DFT-r2SCAN run on Ta3NbC4 (Pm-3m) finished: softest optical mode frequency at q = 0 (negative if unstable) = 149.9 cm⁻¹
DFT-PBEsol run on WVC2 (P-3m1) finished: softest optical mode frequency at q = 0 (negative if unstable) = 194.4 cm⁻¹, ρph(300 K) in the ab plane = 28.60 μΩ·cm, phonon resistivity ρph parallel to c at T = 300 K = 28.20 μΩ·cm, electron-phonon coupling parameter = 0.718, electronic mean free path at T = 300 K = 3.085 nm